Calculations on Ga2SnTe (I-42d) with r²SCAN+rVV10 shifted to the HSE06 gap yield a theoretical excess of the optical onset over the energy gap of 0.11 eV, a direct optical absorption onset E_onset at 10 μm⁻¹ of 1.69 eV, an absorption coefficient at 589 nm from direct transitions of 43 per μm and an ideal solar cell efficiency for a 0.5 μm thick absorber with direct absorption only of 21.0 %.